Calculated properties

crystal & space group & system & method & remark & result \\
\hline
HfNI$_{3}$* dissociation to HfNI$_{2}$* + I* on the HfN(100) surface exposing both Hf and N & - & - & RPBE//rev-vdW-DF2 & the saddle has no imaginary mode on a rigid slab & E$_{a}$ from the adsorbed reactant 0.26 eV \\
transition state of the gas-phase oxidative addition Rh(MeCp) + CH4 → RhH(MeCp)(CH3) & - & step 2 of 2 on the singlet surface & ωB97X-D3(BJ) & - & interatomic distance R(C-H) for the bond cleaved during the reaction 1.40 angstrom; C–H Mayer BO (bond cleaved in the reaction) 0.46; Rh-C bond distance (bond that forms during the reaction) 2.15 angstrom; Mayer bond order of the Rh–C bond formed in the reaction 0.58; Rh-H bond distance (bond that forms during the reaction) 1.60 angstrom; Mayer bond order of the Rh–H bond formed in the reaction 0.54 \\
V_O–N pair near the amorphous HfO$_{2}$/1L WS$_{2}$ heterointerface & - & 1.1 Å into the a-HfO$_{2}$ from interface 1 & r²SCAN+rVV10 & one site in one model; one charge is only metastable; the defect moves or rebonds away from this site; the same calculation in HSE06 missed its lab check & ε(+3/+2) − E$_{VBM}$ (monolayer WS$_{2}$) -0.07 eV; ε(+3/+1) − E$_{VBM}$ (monolayer WS$_{2}$) -0.09 eV; ε(+2/+1) − E$_{VBM}$ (monolayer WS$_{2}$) -0.12 eV \\
F occupying the oxygen site in amorphous 1:4:1 In-Ga-Zn oxide & - & on a threefold-coordinated O site with Ga (1.87, 2.10 Å) and In (2.18 Å) neighbors in the pristine host & HSE06 & a learned potential made the glass; not checked against measurements; one site in one model & Fermi level, counted upwards from the conduction band minimum, at which the ion takes two electrons and parts into a neutral O vacancy and a distant ion (charge +1) 0.96 eV \\
cubic GaAs (gallium arsenide) & No. 216 & O replacing As at a full screw dislocation, Burgers vector 1/2⟨110⟩, line along ⟨110⟩, core structure: glide set, reconstructed with a double period, one defect per 16.0 Å of line & dielectric-dependent r²SCAN hybrid on r²SCAN geometries & the same calculation in r2SCAN missed its lab check in Si & defect–dislocation interaction energy at E$_{F}$ = E$_{g}$/2 above the VBM, attraction counted as positive, charge -1 at the core and +1 in bulk 1.99 eV \\
cluster of 5 Sn atoms on Rh(111) & - & lowest-energy geometry found, no chemical reaction with the support & PBEsol & the same calculation in r2SCAN+rVV10 missed its lab check; the program warned about an electronic state & E$_{b}$ = (E$_{slab}$ + n E$_{atom}$ − E$_{cluster}$/slab)/n 5.10 eV \\
Cl_O-doped MgZnO$_{2}$ (Pmc21) at 3.12% site fraction, 1.3×10²¹ Cl/cm³ & - & ordered alloy, periodic array of neutral dopants, site beside 2 Mg and 2 Zn, at the undoped r2SCAN lattice, site symmetry m, no spin-orbit coupling & r2SCAN & not checked against measurements; another form is close in energy, and other methods may prefer it & VBM energy of the doped crystal relative to the pristine VBM, after alignment at the host cores -0.047 eV; unfolded weight at the valence band edge E$_{v}$ 92 %; Cl-projected weight of the valence-band edge 0.4 %; ΔE$_{CBM}$ (doped minus undoped, host cores aligned) 0.007 eV; spectral weight retained by the conduction band edge 98 %; proportion of the CBM wavefunction residing on Cl 1.5 % \\
quartz (SiO$_{2}$) & No. 154 & Hf incorporated on the Si sublattice paired with Zr incorporated on the Si sublattice, charge -1, spin 1/2, about C1 symmetry, nucleus: Zr with 4 O at 1.97 to 2.00 Å, part of the defect and with the most spin & DD-PBE0 on HSE06 geometries & a lower, rearranged state exists & Voronoi atomic spin population ρ 0.460 electrons \\
clean monoclinic HfO$_{2}$($\bar{1}$11) surface & - & surface Hf atom (bonded to 6 O, and to N of the adsorbate; 1.4 Å below the adsorbate-free surface's top heavy atom; one of 2 alike) beside intact adsorbed benzotriazole, surface coverage 0.76 nm⁻² & PBEsol ΔSCF on r²SCAN+rVV10 geometries & its lab check passed, but had no case like this; its calibration, in a metal, may not carry over; at best metastable, as a reacted form is lower; less sure for a transition metal in a compound & E$_{B}$(Hf 4f7/2) (adsorbate-free surface E$_{vac}$ = 0, calibrated to one experimental line) 21.35 eV \\
Sr-site co-substituted SrTiO$_{3}$ perovskite (1 Bi + 1 Na, 8-f.u. cell) & - & lowest-energy configuration found, zero stress, space group P1, pseudocubic axes a ≤ b ≤ c, single-domain response at 0 K and constant strain & r²SCAN+rVV10 with PBEsol's Born charges and ε∞ & this method missed its lab check; functionals give different space groups; the cell is polar, so this may be a frozen ferroelectric's response; its force constants are noisier than usual; omits the quantum motion that keeps real SrTiO3 non-polar & induced polarization ΔP at E = 1 MV/cm in the more polarizable sense of b 25.78 μC/cm²; ESD at 1 MV/cm along b (softer bias polarity) 6.95 J/cm³ \\
wurtzite GaN & No. 186 & Mn incorporated on the Ga sublattice paired with Si incorporated on the Ga sublattice, charge +1, spin 2, about Cs symmetry, nucleus: Ga with 4 N at 1.94 to 1.95 Å, 3.2 Å from the atom with the most spin, mean of 2 alike & PBEsol on HSE06 geometries & - & Voronoi atomic spin population ρ 0.014 electrons \\
zinc-blende InP & - & H interstitial, charge 0, spin 1/2, about C3v symmetry, nucleus: P with 4 In at 2.55 to 2.56 Å, 6.49 Å from the atom with the most spin, mean of 3 alike & PBEsol on HSE06 geometries & this charge is never the stable one & Voronoi atomic spin population ρ 0.019 electrons \\